When neutral Au on the Ni site in NiAu₂Zn [P4/mmm] (supercell size: 32 atoms) is calculated with r²SCAN, the electronic DOS in a window of about ±0.4 eV centered on the Fermi energy is 0.315 states/eV per atom.
We ran LDA on CuSnSb [P3m1] and found that its electronic DOS in a window of about ±0.4 eV centered on the Fermi energy is 0.422 states/eV per atom.
We ran optPBE-vdW on 3R-niobium disulfide and found that its electronic DOS in a window of about ±0.4 eV centered on the Fermi energy is 0.728 states/eV per atom.
We ran HSE06 on neutral Ag on the Rh site (site 2 of 3) in Sr₂Rh₄AgSn₃ [P4̄m2] (supercell size: 30 atoms) and found that its electronic DOS in a window of about ±0.4 eV centered on the Fermi energy is 0.380 states/eV per atom.